Calculated properties

Within DFT-PBEsol, a (110)-oriented surface of BC8 Ge (d_slab = 7.4 Å, hydrogen termination) is found to have a surface energy relative to the bulk and H2 molecules of 0.413 J/m².

Within DFT-PBEsol, the (11-20) surface of GeSi3 (space group R3m) (5.8 Å film, hydrogen-capped) is found to have a surface energy relative to the bulk and H2 molecules of 0.212 J/m².

Within WC, a (110)-oriented surface of zinc-blende Si₀.₅Ge₀.₅ (d_slab = 5.9 Å, hydrogen termination) is found to have a surface energy relative to the bulk and H2 molecules of 0.274 J/m².

Within PET-OMAD-S (machine-learned potential), the (11-20) surface of Sn2GeSi (space group R3m) (6.5 Å film, hydrogen-capped) is found to have a surface energy relative to the bulk and H2 molecules of 0.352 J/m².

Within PET-OMAD-S (machine-learned potential), a (11-20)-oriented surface of ordered Si₀.₅Ge₀.₂₅Sn₀.₂₅ (space group R3m) (d_slab = 4.1 Å, hydrogen termination) is found to have a surface energy relative to the bulk and H2 molecules of 0.187 J/m².

A (11-20)-oriented surface of ordered Sn₀.₂₅Si₀.₇₅ (space group P3m1) (d_slab = 10.0 Å, hydrogen termination) was studied in DFT (LDA) (remark: doubtful: it includes the strain energy of another functional's geometry), where its surface energy relative to the bulk and H2 molecules equals 0.069 J/m².

The (010) surface of SnGeSi4 (space group Imm2) (4.0 Å film, hydrogen-capped) was studied in PET-OMAD-S (machine-learned potential), where its surface energy relative to the bulk and H2 molecules equals 0.198 J/m².

The (111) surface of C (space group Fd-3m) (4.1 Å film, hydrogen-capped) was studied in PBE+D3(BJ) (remark: doubtful: it includes the strain energy of another functional's geometry), where its surface energy relative to the bulk and H2 molecules equals -0.698 J/m².